DD-PBE0 on HSE06 geometries predicts that the N–Sc complex (Nᵢ–Sc_{Al}) in wurtzite AlN in #186 (charge +1, spin 1, about Cs symmetry, nucleus: Al with 4 N at 1.83 to 1.86 Å, 1.83 Å from the atom with the most spin) (remark: the isotropic part lacks core polarization) has a ²⁷Al isotropic hyperfine coupling constant of 13.6 MHz and a b(²⁷Al) = (A∥ − A_iso)/2 of 4.76 MHz.
PBEsol on HSE06 geometries predicts that Ca on Al's site next to N on O's site in α-Al2O3 in R-3c (charge -1, spin 1/2, about C1 symmetry, nucleus: Al with 1 N at 1.86 Å and 5 O at 1.87 to 2.01 Å, 1.86 Å from the atom with the most spin) (remark: the isotropic part lacks core polarization) has a ²⁷Al isotropic hyperfine coupling constant of -32.0 MHz and a b(²⁷Al) = (A∥ − A_iso)/2 of 0.84 MHz.